Computed values

| Crystal | Symmetry | Theory | Formation energy per atom [eV per atom] |
|---|---|---|---|
| C₃H₄Se₂ | P1̄ | r2SCAN+rVV10 | 0.2 |
| TeS | P3₁21 | PBE | 0.1 |
| Li-Cu-Zn-In compound Li₃CuZn₂In₂ | I4̄m2 | r²SCAN | -0.2 |
| TiCoRhSn | F-43m | r²SCAN | -0.6 |
| K-Ir-Cd compound KIrCd₃ | Pm3̄m | PBE | 0.0 |
| lithium antimonate (LiSbO₃) | Fddd | HSE06 | -1.7 |
| NaCa2Ta3O10 | I-4m2 | r2SCANh | -3.1 |
| cesium yttrium telluride CsYTe₂ | R3̄m | r²SCAN | -1.7 |